Simulation summary

r²SCAN predicts that Sc$_4$ZrIn intermetallic (Pmmm) has an optical reflectivity R at 450 nm of 47 %, an optical reflectivity R at 550 nm of 55 %, an optical reflectivity R at 633 nm of 57 % and an optical reflectivity R at 650 nm of 57 %. r2SCAN+rVV10 predicts that La2AuN (Pnma) has an optical reflectivity R at 450 nm of 23 %, an optical reflectivity R at 550 nm of 26 %, an optical reflectivity R at 633 nm of 40 % and an optical reflectivity R at 650 nm of 42 %. r²SCAN gives WPt$_{12}$Cu$_3$ intermetallic (P4/mmm) an optical reflectivity R at 450 nm of 63 %, an optical reflectivity R at 550 nm of 66 %, an optical reflectivity R at 633 nm of 71 % and an optical reflectivity R at 650 nm of 72 %. r²SCAN gives PdPtZn$_2$ intermetallic (P4/mmm) an optical reflectivity R at 450 nm of 50 %, an optical reflectivity R at 550 nm of 57 %, an optical reflectivity R at 633 nm of 60 % and an optical reflectivity R at 650 nm of 61 %. r²SCAN predicts that Sc$_2$RhCu intermetallic (Fm$\bar{3}$m) has an optical reflectivity R at 450 nm of 31 %, an optical reflectivity R at 550 nm of 43 %, an optical reflectivity R at 633 nm of 43 % and an optical reflectivity R at 650 nm of 45 %. r²SCAN predicts that the palladium silver sulfide Pd$_6$Ag$_5$S (Immm) has an optical reflectivity R at 450 nm of 50 %, an optical reflectivity R at 550 nm of 54 %, an optical reflectivity R at 633 nm of 59 % and an optical reflectivity R at 650 nm of 60 %. r²SCAN predicts that TiPd4Au (Cmme) has an optical reflectivity R at 450 nm of 64 %, an optical reflectivity R at 550 nm of 67 %, an optical reflectivity R at 633 nm of 62 % and an optical reflectivity R at 650 nm of 62 %. r²SCAN gives Gd$_2$In intermetallic (P6$_3$/mmc) an optical reflectivity R at 450 nm of 44 %, an optical reflectivity R at 550 nm of 43 %, an optical reflectivity R at 633 nm of 51 % and an optical reflectivity R at 650 nm of 51 %. r²SCAN gives MoIrPt intermetallic (Imm2) an optical reflectivity R at 450 nm of 67 %, an optical reflectivity R at 550 nm of 66 %, an optical reflectivity R at 633 nm of 66 % and an optical reflectivity R at 650 nm of 66 %. r²SCAN gives HoPdGa intermetallic (Pnma) an optical reflectivity R at 450 nm of 42 %, an optical reflectivity R at 550 nm of 53 %, an optical reflectivity R at 633 nm of 62 % and an optical reflectivity R at 650 nm of 63 %. r2SCAN+rVV10 predicts that LaBi$_2$Cu$_2$O$_4$Se$_2$ (I4/mmm) has an optical reflectivity R at 450 nm of 23 %, an optical reflectivity R at 550 nm of 25 %, an optical reflectivity R at 633 nm of 24 % and an optical reflectivity R at 650 nm of 23 %. r²SCAN predicts that the holmium boride HoB$_4$ (P4/mbm) has an optical reflectivity R at 450 nm of 33 %, an optical reflectivity R at 550 nm of 34 %, an optical reflectivity R at 633 nm of 40 % and an optical reflectivity R at 650 nm of 42 %. r²SCAN predicts that YTaRu$_2$ intermetallic (P4/mmm) has an optical reflectivity R at 450 nm of 52 %, an optical reflectivity R at 550 nm of 52 %, an optical reflectivity R at 633 nm of 52 % and an optical reflectivity R at 650 nm of 53 %. r2SCAN+rVV10 gives the cesium mercury chloride Cs$_2$HgCl (Cmcm) an optical reflectivity R at 450 nm of 6 %, an optical reflectivity R at 550 nm of 11 %, an optical reflectivity R at 633 nm of 18 % and an optical reflectivity R at 650 nm of 18 %. r²SCAN gives Hf2Pd9Al (P4/mmm) an optical reflectivity R at 450 nm of 63 %, an optical reflectivity R at 550 nm of 60 %, an optical reflectivity R at 633 nm of 60 % and an optical reflectivity R at 650 nm of 60 %. r²SCAN predicts that Mg2ZnGa (P21/m) has an optical reflectivity R at 450 nm of 79 %, an optical reflectivity R at 550 nm of 72 %, an optical reflectivity R at 633 nm of 75 % and an optical reflectivity R at 650 nm of 74 %.